First-principles data

Crystal & System & Method & Remark & E$_{bind}$ (>0 if bound) with respect to 2 separate F_i at 5.1 Å inside a-HfO$_2$, E$_F$ at the a-In$_2$O$_3$ valence-band maximum [eV] \\
\hline
defect complex V_O + 2 F near the heterointerface of an amorphous HfO$_2$ film on amorphous In$_2$O$_3$ & within non-crystalline HfO$_2$, 2.0 Å from interface no. 1 & DFT-HSE06 & one site in one model; a lower state of another sort isn't counted; a lower structure may be missing; not checked against measurements & 4.09 \\